The (013) face of HfMnSi (Pnma) was studied in DFT (r2SCAN), where its surface energy per unit area equals 2.25 J m⁻².
Within DFT (r2SCAN), Cu2O6W (P1) is found to have an E_f of -1.26 eV per atom.
ordered MoSe0.5S1.5 (P3m1) was studied in r2SCAN+rVV10 (remark: the crystal is unstable), where its exothermicity of the O2 uptake reaction equals 4.29 eV per molecule.
Within DFT (r2SCAN), Cu3GaMn4 (P4/mmm) is found to have a volume per atom of 13.4 Å³/atom.
Within r2SCAN+U, IrVO3 (P4/nmm) is found to have a volume per atom of 13.0 Å³/atom.
Within r2SCAN+rVV10, AsCdGaO (R3) is found to have a volume per atom of 18.9 Å³/atom.
Bi2NiSe5Sr (Pnma) was studied in DFT (r2SCAN), where its volume per atom equals 26.3 Å³/atom.
Within r2SCAN+U+rVV10, GeMnO6Te (P3) is found to have an E_f of -1.57 eV per atom.